DFT (LDA) predicts that HfPtS<sub>2</sub>Se<sub>2</sub> in P3m1 has a volume per atom of 21 Å3/atom. PET-OMat-S (machine-learned potential) predicts that Rh<sub>2</sub>CuTi<sub>3</sub> in Cmmm (lattice parameters set to Rh<sub>2</sub>CuAl<sub>3</sub> values) (remark: without LO-TO splitting) has a top zone-centre optical mode of 307 cm^-1. DFT (PBEsol) gives wurtz-stannite Cu<sub>2</sub>CdSiSe<sub>4</sub> (-1% [100] uniaxial strain) a lowest zone-centre optic mode frequency (negative when imaginary) of 38.61 cm^-1. PET-OMAD-S (machine-learned potential) predicts that SiGeSb in P-3m1 (remark: doubtful: it relaxed to a cell whose proportions differ from the given one's by over 8%) has a volume per atom of 27 Å3/atom. DFT (PBEsol) predicts that Cd<sub>5</sub>S<sub>3</sub>SeTe in Imm2 (remark: doubtful) has a harmonic mean of the directional hole effective masses of 0.200 m0. SCAN predicts that ZnAlSbTe in R3m has a computed band gap of 1.4 eV. DFT (LDA) predicts that W<sub>3</sub>SiGe<sub>5</sub> in C2 has a computed band gap of 0.0 eV. rVV10 predicts that InGeS<sub>3</sub> in C2/m has a mean bond length at the Ge site for 4-fold coordination of 2.291 angstrom.